Computed values

According to LDA, a two-dimensional crystal of TiS2 has a lattice constant a of 3.322 Å, a mean distance to the nearest neighbour of 2.385 Å and a height between the outermost atoms of 2.836 Å.